Calculated properties

crystal, case, method, remark, E − E(AbBcA BaCcB) [meV per unit cell], interlayer distance between facing atomic planes [angstrom], electrostatic potential difference (vacuum above minus vacuum below) [mV]
bilayer of α-In2Se3-type Al2Se3 (fourfold side up) on α-In2Se3-type Al2Se3 (fourfold side down) with its upper layer shifted 1/6 of the cell's long diagonal from AbBcA AcBbA stacking, "sites lettered from the bottom, anions in capitals, AbBcA BaCcB is at 1/3", r2SCAN+rVV10, not checked against measurements, 40.82, 3.629, 5.5